crystal & symmetry & system & method & result \\
\hline
MgZn3Se4 & P-43m & neutral Se vacancy, 32-atom cell, from the pure elements & r²SCAN+rVV10 & defect formation energy 3.99 eV \\
(110) Zr4Ta2C5 surface & C2/m & d_slab = 9.3 Å & MS0 & density of states within about 0.2 eV of the Fermi level 0.481 states/eV per atom \\